Relaxed structures from a DFT study of the reaction Si-O + HBr → Si-Br + H-O of one molecule with one Si-O bond in amorphous Hf2Si2O5N2

They can include metastable forms, forms that only their symmetry keeps from distorting, and reference structures, such as a clean host or a free molecule. Many lattices were held, and may come from another functional. Learned potentials proposed many of the starting structures, and made any amorphous part.

A cell of the film after the reaction (1 Br, 1 H, 20 Hf, 20 N, 50 O and 20 Si atoms), relaxed in r2SCAN+rVV10:
112
Lattice="10.8604 -0.0117 -0.0561 -0.0153 11.3344 -0.1012 -0.0542 -0.1021 10.9051" pbc="T T T"
Hf 2.53 6.831 -0.004
O 0.629 11.002 -0.001
Hf 5.643 2.868 0.072
N 9.48 4.718 0.108
O 7.337 9.682 0.117
Si 5.891 10.576 0.135
O 3.506 3.189 0.177
O 7.543 6.824 0.418
Hf 9.511 10.788 0.396
Si 10.628 7.803 0.725
Hf 10.507 3.058 0.845
Hf 5.621 5.97 1.007
Si 8.655 5.753 1.123
O 1.253 8.2 1.437
O 9.953 1.19 1.494
O 7.147 2.574 1.521
O 1.413 2.277 1.673
Br 1.389 5.106 1.736
N 5.667 10.435 1.803
O 4.364 1.331 1.884
N 5.128 4.127 1.939
N 9.706 6.924 1.901
O 3.755 6.57 1.981
Hf 3.246 2.928 2.191
O 7.583 5.085 2.203
Hf 7.165 9.19 2.235
O 9.066 9.903 2.151
Si 6.654 3.707 2.548
O 3.162 10.239 2.609
Si 4.429 11.236 2.581
O 10.121 3.458 2.809
O 6.262 7.42 2.855
O 0.574 10.632 3.147
Hf 0.534 1.267 3.249
Hf 1.771 9.002 3.228
Si 3.363 6.107 3.496
Si 9.845 7.155 3.616
O 2.599 1.515 3.837
O 3.213 4.447 3.774
O 7.236 10.25 3.921
O 2.107 6.997 3.99
O 8.369 7.92 4.037
Hf 9.496 10.149 4.128
O 6.562 3.556 4.173
N 10.818 8.408 4.24
O 4.754 0.261 4.309
Si 10.261 4.119 4.285
Si 6.888 7.24 4.375
N 9.837 0.857 4.459
N 10.307 5.788 4.492
H 3.664 4.172 4.596
O 4.54 6.408 4.585
O 0.777 3.297 4.833
O 7.356 5.838 4.954
O 3.502 8.828 5.133
Si 3.481 1.047 5.243
N 9.008 3.491 5.265
Si 7.474 4.276 5.352
Si 8.921 1.778 5.479
O 6.053 8.133 5.502
O 7.334 1.431 5.572
Si 4.48 7.595 5.732
Hf 6.436 11.044 5.682
O 2.446 11.186 5.705
Hf 0.837 6.901 5.825
O 3.233 2.683 5.858
O 8.512 10.264 5.923
Si 1.794 3.554 6.117
N 2.077 5.224 6.278
Si 2.728 9.691 6.399
O 4.773 1.012 6.5
N 1.395 8.7 6.789
N 6.928 4.108 6.929
O 9.553 1.361 7.037
N 4.015 6.977 7.22
Hf 5.359 2.817 7.353
N 3.976 9.841 7.51
N 1.159 2.92 7.555
Si 3.098 5.613 7.617
O 4.015 4.239 7.823
O 0.025 6.582 7.759
Hf 8.922 10.59 7.771
N 6.887 -0.037 7.892
Si 10.526 2.333 7.957
O 9.13 8.639 8.08
O 9.519 3.627 8.24
Si 7.859 4.094 8.373
O 0.153 10.513 8.39
Hf 0.435 8.398 8.639
O 6.369 8.079 8.726
O 8.308 5.654 8.808
Hf 4.326 0.043 8.899
Hf 4.411 8.296 8.92
O 4.451 2.162 8.995
N 7.066 2.688 9.056
N 2.277 5.415 9.177
O 2.376 0.7 9.262
Si 7.19 0.972 9.252
O 10.734 1.496 9.339
Hf 2.625 3.272 9.28
Hf 10.726 5.101 9.279
Hf 8.024 7.618 9.476
Si 0.874 0.205 9.581
O 2.261 8.22 9.584
O 8.618 0.271 9.768
O 0.809 3.559 10.213
N 4.54 9.912 10.153
N 6.031 0.686 10.444
O 5.892 4.657 10.405
O 0.317 6.71 10.477
O 4.428 6.925 10.544
N 9.807 8.716 10.553

A cell of the film after the gas was taken out (20 Hf, 20 N, 50 O and 20 Si atoms), relaxed in r2SCAN+rVV10:
110
Lattice="10.8604 -0.0117 -0.0561 -0.0153 11.3344 -0.1012 -0.0542 -0.1021 10.9051" pbc="T T T"
O 0.563 6.54 -0.058
Hf 2.612 6.903 -0.044
O 0.681 10.983 -0.033
Hf 5.653 2.842 0.142
N 9.466 4.709 0.134
O 7.398 9.645 0.092
Si 5.94 10.547 0.115
O 3.515 3.25 0.24
Hf 9.588 10.708 0.389
O 7.572 6.84 0.48
Si 10.732 7.701 0.838
Hf 10.474 3.03 0.85
Hf 5.599 5.957 1.054
Si 8.671 5.74 1.178
O 9.998 1.144 1.503
O 1.321 8.224 1.512
O 7.18 2.584 1.565
O 1.384 2.482 1.749
N 5.691 10.381 1.778
O 4.432 1.32 1.888
O 3.541 6.398 1.852
N 5.138 4.124 2.03
N 9.765 6.855 1.989
O 9.091 9.861 2.141
Hf 7.188 9.145 2.228
Hf 3.279 2.941 2.268
O 7.585 5.085 2.252
Si 6.668 3.701 2.605
O 3.197 10.235 2.619
Si 4.473 11.223 2.571
O 10.191 3.64 2.765
O 6.211 7.381 2.825
O 0.586 10.643 3.143
Hf 0.572 1.276 3.261
Hf 1.799 9.028 3.303
O 2.698 4.454 3.449
Si 3.158 5.972 3.417
Si 9.845 7.157 3.684
O 2.623 1.479 3.822
O 1.995 6.989 3.931
O 7.25 10.238 3.907
O 8.328 7.888 4.012
Hf 9.498 10.168 4.122
O 6.584 3.506 4.22
O 4.796 0.254 4.31
Si 10.298 4.151 4.302
Si 6.862 7.184 4.334
N 10.787 8.44 4.296
N 9.879 0.87 4.469
O 4.382 6.309 4.467
N 10.3 5.812 4.603
O 0.746 3.247 4.885
O 7.328 5.805 4.955
O 3.448 8.779 5.08
Si 3.509 1.05 5.24
N 9.029 3.498 5.249
Si 7.49 4.254 5.376
O 5.971 8.041 5.418
Si 8.971 1.797 5.49
O 7.39 1.424 5.58
Si 4.408 7.492 5.612
Hf 6.46 11.063 5.677
O 2.486 11.171 5.683
O 3.223 2.636 5.87
Hf 0.854 6.907 5.858
O 8.511 10.264 5.923
Si 1.833 3.548 6.103
N 2.055 5.228 6.286
Si 2.775 9.689 6.38
O 4.814 1.024 6.504
N 1.418 8.745 6.786
N 6.98 4.092 6.968
O 9.602 1.403 7.061
N 4.006 6.97 7.161
Hf 5.383 2.827 7.379
N 4.052 9.846 7.456
N 1.211 2.966 7.602
Si 3.108 5.609 7.6
O 4.031 4.24 7.813
Hf 8.934 10.647 7.762
N 6.911 0.011 7.915
O 0.071 6.652 7.894
Si 10.576 2.379 7.984
O 9.169 8.726 8.155
O 9.568 3.664 8.287
Si 7.9 4.105 8.422
O 0.171 10.618 8.361
Hf 0.482 8.516 8.612
O 6.457 8.085 8.658
O 8.324 5.675 8.848
Hf 4.521 8.283 8.843
Hf 4.389 0.047 8.87
O 4.486 2.181 9.039
N 7.115 2.706 9.121
N 2.344 5.45 9.186
O 2.431 0.706 9.264
Si 7.238 0.994 9.296
Hf 2.666 3.315 9.328
O 10.794 1.58 9.405
Hf 10.766 5.134 9.369
Hf 8.072 7.628 9.529
Si 0.919 0.259 9.579
O 2.276 8.27 9.58
O 8.673 0.266 9.801
N 4.614 9.894 10.091
O 0.885 3.654 10.362
N 6.077 0.678 10.475
O 5.9 4.641 10.48
O 4.532 6.989 10.537
N 9.931 8.564 10.591
